Simulation summary

When In substituting for Zn (site 3 of 3) in Zn7Al (space group P-6m2) (1 in 21) is calculated with DFT (r2SCAN), the energy of substitution is 0.71 eV.